## V_O + 2 H near the a-Al2O3/a-InGaZn4O7 interface, distance from interface 1 into the amorphous Al2O3: 0.2 Å
HISS results
remark: one site in one model; a nearby site is lower; a lower state of another sort isn't counted; not checked against measurements
E_bind(2 H) referenced to free atoms, positive for binding, q = +1 for both initial and final states: 3.22 eV

## V_O + 2 H near the a-HfO2/a-InGa3Zn2O8 interface, distance from interface 1 into the amorphous HfO2: 2.0 Å
HISS results
remark: one site in one model; includes a wider rearrangement of the stack; a lower structure may be missing; the passivant doesn't stay bonded at the defect; not checked against measurements
passivation energy gain relative to 2 free H atoms (positive = bound), for the Fermi level at E_V in a-InGa3Zn2O8: 12.43 eV
E_bind(2 H) referenced to free atoms, positive for binding, at E_F = midgap of a-InGa3Zn2O8: 8.62 eV
total detachment energy of 2 H to free atoms, Fermi level at the conduction band edge of amorphous InGa3Zn2O8: 4.81 eV

## V_O + 2 H near the a-HfO2/a-In2O3 interface, distance from interface 1 into the amorphous In2O3: 0.6 Å
HISS results
remark: one site in one model; a lower structure may be missing; the passivant doesn't stay bonded at the defect; includes a wider rearrangement of the stack; not checked against measurements
passivation energy gain relative to 2 free H atoms (positive = bound), for the Fermi level at E_V in a-In2O3: 13.81 eV
E_bind(2 H) referenced to free atoms, positive for binding, at E_F = midgap of a-In2O3: 10.85 eV

## V_O + 2 H near the a-SiO2/a-InGaZnO4 interface, distance from interface 2 into the amorphous InGaZnO4: 0.7 Å
r²SCAN results
remark: one site in one model; not checked against measurements
E_bind(2 H) referenced to free atoms, positive for binding, q = 0 for both initial and final states: 5.45 eV

## an O vacancy with added 2 H near the interface of amorphous Al2O3 on amorphous InGaZnO4, 0.7 Å into the amorphous InGaZnO4 from interface 2
HSE06 results
remark: one site in one model; a lower structure may be missing; not checked against measurements
E_bind(2 H) referenced to free atoms, positive for binding, q = +2 for both initial and final states: 5.68 eV

## oxygen vacancy complexed with 2 H in the vicinity of the interface of amorphous Al2O3 with bixbyite-type In2O3(001), in bixbyite In2O3, 2.4 Å from interface 1
HISS results
remark: one site in one model; the passivant doesn't stay bonded at the defect; a nearby site is lower; a lower state of another sort isn't counted; its depth differs with its charge; not checked against measurements
binding energy (positive if bound) relative to 2 free H atoms (Fermi level at the VBM of bixbyite In2O3): 10.55 eV
binding energy (positive if bound) relative to 2 free H atoms (Fermi level at mid-gap of bixbyite In2O3): 7.00 eV

## V_O + 2 H near the a-Al2O3/a-SiO2 interface, distance from interface 1 into the amorphous Al2O3: 1.2 Å
HSE06 results
remark: one site in one model; a nearby site is lower; a lower state of another sort isn't counted; includes a wider rearrangement of the stack; a lower structure may be missing; the passivant doesn't stay bonded at the defect; an unsure charge correction; not checked against measurements
passivation energy gain relative to 2 free H atoms (positive = bound), for the Fermi level at E_V in a-Al2O3: 9.82 eV

## an O vacancy with added 2 H near the interface of amorphous Al2O3 on amorphous InGa3Zn2O8, 2.6 Å into the amorphous InGa3Zn2O8 from interface 1
HSE06 results
remark: one site in one model; includes a wider rearrangement of the stack; a lower structure may be missing; not checked against measurements
E_bind(2 H) referenced to free atoms, positive for binding, q = +2 for both initial and final states: 5.95 eV